First-principles data

Compound; Case; Theory; Remark; Result
gaseous V(OMe)3⁺; doublet, cation of: trimethoxovanadium; ωB97X-D3(BJ); -; ZPE correction 3.445 eV
gaseous AlF3(PMe3)⁻; doublet, in loosely held pieces, anion of: trifluoro(trimethylphosphine)aluminium; ωB97X-D3(BJ); the ion is at best metastable; ZPE correction 3.295 eV
gaseous InH2(PH3); name: dihydrido(phosphine)indium; ωB97X-D3(BJ); -; "ZPE correction 1.021 eV; lowest normal-mode frequency (harmonic) 109 1/cm; max. harmonic vib. freq. 2518 1/cm"
gaseous NiBr2; name: nickel dibromide; ωB97X-D3(BJ); -; ZPE correction 0.047 eV